{"formula": "Fe₅Al₆", "sg": "Immm", "case": "(100) surface", "xc": "r2SCAN meta-GGA", "E_vac − EF [eV]": 4.47}